First-principles data

## ordered HfVSi<sub>1.5</sub>Ge<sub>0.5</sub> [Pm]
r²SCAN results
density: 8.313 g/cm³
mean distance to the nearest neighbour: 2.498 Å
lattice constant a: 5.044 Å
lattice constant b: 3.637 Å
lattice constant c: 7.107 Å
β of the conventional cell: 109.4 °

## TaSi<sub>4</sub>C<sub>5</sub> [R3m]
GGA-PBEsol results
density: 5.300 g/cm³
mean distance to the nearest neighbour: 1.912 Å
lattice constant a: 3.122 Å
mean distance from the Ta site to its 4 nearest neighbours: 2.063 Å

## Mg<sub>2</sub>HgTe<sub>3</sub> [Imm2]
GGA-PBE results
density: 4.968 g/cm³
mean distance to the nearest neighbour: 2.827 Å
lattice constant a: 4.652 Å
lattice constant b: 13.89 Å
lattice constant c: 6.536 Å
mean distance from the Mg site to its 4 nearest neighbours: 2.818 Å

## MgI<sub>2</sub> [P6<sub>3</sub>/mmc]
GGA-PBEsol results
density: 3.821 g/cm³
mean distance to the nearest neighbour: 2.828 Å
lattice constant a: 4.991 Å
lattice constant c: 11.20 Å
mean distance from the I site to its first shell of neighbours: 2.849 Å
expt.: MgI2 (P-3m1): density = 4.43 g/cm³ (298 K)

## Sn2S3Se [P3m1]
rev-vdW-DF2 results
density: 4.795 g/cm³
mean distance to the nearest neighbour: 2.625 Å
lattice constant a: 3.731 Å
lattice constant c: 11.85 Å
mean distance from the Sn site to its 6 nearest neighbours: 2.633 Å

## AsSb<sub>3</sub>STe<sub>5</sub> [R3m]
PBE+D3(BJ) results
density: 6.394 g/cm³
mean distance to the nearest neighbour: 2.915 Å
lattice constant a: 4.151 Å
lattice constant c: 57.98 Å
mean distance from the As site to its 6 nearest neighbours: 2.911 Å

## CuGaSi<sub>2</sub>O<sub>6</sub> [C2/c]
GGA-PBEsol results
density: 3.469 g/cm³
mean distance to the nearest neighbour: 1.665 Å
lattice constant a: 10.71 Å
lattice constant b: 11.04 Å
lattice constant c: 5.301 Å
β of the conventional cell: 119.3 °

## SnSeTe [P6<sub>3</sub>mc]
PBE+D3(BJ) results
density: 6.581 g/cm³
mean distance to the nearest neighbour: 2.927 Å
lattice constant a: 3.981 Å
lattice constant c: 11.96 Å
mean distance from the Sn site to its 6 nearest neighbours: 2.950 Å

## W3Cu [P2/m]
GGA-PBE results
density: 16.68 g/cm³
mean distance to the nearest neighbour: 2.647 Å
lattice constant a: 5.222 Å
lattice constant b: 4.392 Å
lattice constant c: 5.464 Å
β of the conventional cell: 102.3 °

## CaPbF<sub>4</sub> [P4/nmm]
r2SCAN+D3(BJ) results
density: 5.921 g/cm³
mean distance to the nearest neighbour: 2.277 Å
lattice constant a: 4.370 Å
lattice constant c: 9.497 Å
mean distance from the Ca site to its 4 nearest neighbours: 2.357 Å

## In2AlSb2As [P3m1]
GGA-PBEsol results
density: 5.186 g/cm³
mean distance to the nearest neighbour: 2.660 Å
lattice constant a: 4.427 Å
lattice constant c: 10.85 Å
mean distance from the Sb site to its 4 nearest neighbours: 2.734 Å

## RuCoNiGe<sub>6</sub> [P3m1]
GGA-PBE results
density: 7.482 g/cm³
mean distance to the nearest neighbour: 2.469 Å
lattice constant a: 4.070 Å
lattice constant c: 10.13 Å
mean distance from the Ge site to its first shell of neighbours: 2.704 Å